Simulation summary

At the transition-state theory on rev-vdW-DF2//r2SCAN+rVV10 level, the reaction O-[C4H12NSi]* + HfI4 → O-HfI3* + [C4H12NSi]I at a full inhibitor layer of bis(dimethylamino)dimethylsilane (bound by SiMe2(NMe2)2 + H* → SiC4H12N* + C2H7N; 2.1 per nm²) on amorphous SiO2 with 4.1 OH/nm² (1.45 nm² cell, gas at 10 Pa) (remark: not checked against measurements; one patch of a glass that a learned potential made; the slab has a lower form; with estimated vibrations) shows a log10 of the rate constant of the reaction from the adsorbed state in s⁻¹ (250 °C) of -1.7.